Formula, Symmetry, measured, Method, Remark, Result
Ge (001) with a CoSi overlayer, -, -, r2SCAN with HSE06 band edges, -, n-type Schottky barrier 0.60 eV; p-type Schottky barrier 0.05 eV
1L GeS supported on Ru (10-10), -, -, r2SCAN+rVV10, the sheet didn't stay whole, unrelaxed W_sep 4.110 J/m2; out-of-plane spacing between the 2D layer and the electrode 1.502 angstrom; contact work function 4.859 eV; E_vac(with sheet) − E_vac(without sheet) -0.964 eV
P4_2/mmc PtS (101)/R-3m NaHF2 (01-12), -, -, r2SCAN+rVV10, -, work of separation W_sep 0.39 J/m2; shortest nearest-neighbour distance across the interface 2.25 angstrom; interface dipole 1.41 eV
Pa-3 RuSe2(100) on Pm-3m BaZrO3(100), -, -, r2SCAN+rVV10 with HSE06 band edges, -, valence band offset of RuSe2 with respect to BaZrO3 0.27 eV; conduction band offset of RuSe2 with respect to BaZrO3 -3.18 eV
Sc3CoC4 on AlSb(110), -, -, r2SCAN meta-GGA, -, areal energy density of the interface 0.26 J/m2
"P-4m2 Ga2AsP(100) [zincblende (110)] on P-4m2 InGaP2(112) [zincblende (110)], fit 3", -, -, r2SCAN+rVV10 with dielectric-dependent hybrid r2SCAN band edges, not checked against measurements, valence band offset of Ga2AsP with respect to InGaP2 0.18 eV; conduction band offset of Ga2AsP with respect to InGaP2 0.13 eV
I4/mmm MoSi2 (101)/Pbca ZnAs (001), -, -, r2SCAN+rVV10, this method failed a lab check: work of separation, work of separation W_sep 1.65 J/m2
monolayer arsenene on Cr(110), -, -, r2SCAN+rVV10, -, unrelaxed W_sep 2.071 J/m2; out-of-plane spacing between the 2D layer and the electrode 2.243 angstrom; contact work function 5.097 eV; E_vac(with sheet) − E_vac(without sheet) -0.541 eV
monolayer SnSe on In(001), -, -, r2SCAN+rVV10, -, unrelaxed W_sep 0.508 J/m2; out-of-plane spacing between the 2D layer and the electrode 3.091 angstrom; contact work function 3.973 eV; E_vac(with sheet) − E_vac(without sheet) -0.021 eV
HfGa3 on 3C-SiC(001), -, -, r2SCAN with HSE06 band edges, this method failed its lab check, n-type Schottky barrier 0.49 eV; p-type Schottky barrier 1.73 eV
Al0.4375Ga0.5625As/GaAs0.875Sb0.125 on GaAs(001), -, -, HSE06 + SOC, -, conduction band offset of GaAs0.875Sb0.125 with respect to Al0.4375Ga0.5625As -0.391 eV; valence band offset of Al0.4375Ga0.5625As with respect to GaAs0.875Sb0.125 -0.467 eV; calculated band gap of Al0.4375Ga0.5625As 1.916 eV; calculated band gap of GaAs0.875Sb0.125 1.057 eV
Pa-3 RuTe2 (111)/R-3m Al4C3 (0001) stack, -, -, r2SCAN+rVV10 with HSE06 band edges, -, valence band offset of RuTe2 with respect to Al4C3 -0.38 eV; conduction band offset of RuTe2 with respect to Al4C3 -1.82 eV
Cmcm Ta3N5(110) on P-6c2 BaTiSi3O9(11-20), -, -, r2SCAN+rVV10 with HSE06 band edges, -, valence band offset of Ta3N5 with respect to BaTiSi3O9 2.42 eV; conduction band offset of Ta3N5 with respect to BaTiSi3O9 -0.41 eV
SiGe3 covered by TaYO4, -, -, dielectric-dependent PBE0, a learned potential made the glass; this method failed its lab check, calculated band-gap energy of the gate insulator 5.930 eV
Pm-3m YMg (111)/R-3m Ti5Al2C3 (0001), -, -, r2SCAN+rVV10, -, work of separation W_sep 2.90 J/m2; shortest nearest-neighbour distance across the interface 2.88 angstrom; contact potential difference Φ(YMg) − Φ(Ti5Al2C3) -1.64 eV
SiGe, F-43m, "Si0.5Ge0.5 (alloy, amorphous): optical gap 1.43 eV (film, hydrogenated a-Si,Ge:H, about 50 at.% Ge, magnetron sputtered, Tauc plot)", dielectric-dependent hybrid r2SCAN, -, electronic band gap calculated with SOC 1.04 eV